PBEsol gives alpha-NaAlO2 (biaxially strained by -2.4% in the (0001) plane) a theoretical band gap of 4.9 eV.